Simulation summary

When Ra2HgWO6 (Fm-3m) is calculated with a calculation of effective masses (r2SCAN on HSE06's structure, without spin-orbit coupling), the average hole effective mass (r2SCAN) is 0.68 m_0, the electron effective mass for density of states calculations is 0.73 m_0, the smallest principal value of the conduction-band effective mass tensor is 0.36 m_0, the heaviest principal electron mass is 0.36 m_0, the energy separation to the next conduction band at the CBM is 0.74 eV and the DOS effective mass md* for holes is 8.12 m_0.
When Li2BaHgSb2 (P3m1, trigonal) is calculated with r2SCAN, the magnetic moment is 0.00 μ_B/atom.
When K2SnO2 (P212121, orthorhombic) is calculated with the Bethe-Salpeter equation (on r2SCAN's bands), the lowest singlet exciton binding energy from the Bethe–Salpeter equation is 0.672 eV, the energy of the first bright exciton relative to the lowest singlet exciton is 0.000 meV, the total oscillator strength per unit volume of the lowest-energy bright exciton is 1.48 per nm³, the oscillator strength of the first bright exciton along its strongest polarization direction is 4.4 per nm³ and the exciton singlet–triplet splitting is 554.6 meV.
When CaNbO2N (Cc) is calculated with the learned potential PET-MAD, at its own relaxed structure and not DFT's, the MLIP-relaxed volume is 12.73 Å³/atom, the ML-potential energy of formation for structures optimised with the same potential is -2.528 eV per atom and the ML-potential decomposition energy (negative if stable, all structures relaxed with the same potential) is 23 meV atom⁻¹.
When GeI2 (P63/mmc, hexagonal) is calculated with r2SCAN+D4, the formation enthalpy is -0.18 eV per atom. As measured, GeI2 (P-3m1) has a formation enthalpy of -92 kJ/mol, or -0.318 eV/atom (298 K).
We ran r2SCAN+rVV10 on TeO2 (P21/c, monoclinic) and found that its density is 4.84 g/cm3, its energy relative to competing phases is 99 meV atom⁻¹ and its cohesive energy is 3.76 eV per atom. Measurements on TeO2 (P41212) find a cohesive energy of 3.57 eV per atom (heats of formation). Measurements on TeO2 (paratellurite, P41212) find a density of 6 g/cm³ (293 K).
When RbK(IO3)2 (Pm) is calculated with r2SCAN, the highest Γ-point phonon frequency without LO–TO splitting is 797 1/cm.
We ran r2SCAN on InBO3 (Pnnm, orthorhombic) and found that its density is 5.12 g/cm3, its energy relative to competing phases is 81 meV atom⁻¹ and its cohesive energy is 5.63 eV per atom.
When SnSiP (P-3m1, trigonal) is calculated with optB86b-vdW, the volume is 23.0 Å³/atom.
When KCu8Se8 (Cmmm, orthorhombic) (wavelength: 633, thickness: 10) is calculated with r2SCAN, the minimum principal-axis plasma energy ħω_p,min is 0.92 eV, the principal plasma energy ratio ħω_p,mid/ħω_p,max is 0.99, the spectral width of the transparent region above the lowest plasmon frequency is 0.18 eV, the reflectivity R(λ = 633 nm) is 40 %, the −Re(ε)/Im(ε) at a wavelength of 633 nm is 0.00 and the color coordinate L* is 41.
When Na3AlF6 (R-3, rhombohedral) is calculated with r2SCAN+rVV10, the static dielectric constant ε0 is 4.2. As measured, Na3AlF6 (cryolite, P21/c) has a static permittivity of 8.13.
We ran r2SCAN with spin-orbit coupling on CH3NH3SnI3 (Pm) and found that its fraction of the CBM spin texture along a single axis (r2SCAN) is 76 %, its conduction-band-edge spin splitting calculated with r²SCAN is 47 meV, its conduction-band split-off energy (r2SCAN) is 0.446 eV, its uniaxial share of the spin texture around the valence band maximum, calculated with r2SCAN is 92 % and its r2SCAN spin splitting at the valence band maximum is 10 meV.
When ZrOS (P213) is calculated with rev-vdW-DF2, the density is 4.96 g/cm3 and the energy relative to competing phases is 9 meV atom⁻¹. Experiment gives ZrOS (P213) a density of 4.87 g/cm³ (cubic).
We ran r2SCAN on KClO2 (Cmcm, orthorhombic) and found that its electronic dielectric constant is 2.50, its min ω_opt(Γ) is -31 1/cm and its wavenumber of the highest vibrational mode at the Brillouin zone center with TO–LO splitting is 894 1/cm.
When Li2BeCl4 (I-42m, tetragonal) is calculated with r2SCAN, the static dielectric constant ε0 is 4.4.
When TaOsSb (F-43m, cubic) is calculated with r2SCAN, fully quasi-harmonic, the mean linear thermal expansion coefficient at 300 K within the full quasi-harmonic approximation (r2SCAN) is 5.4 ppm/°C.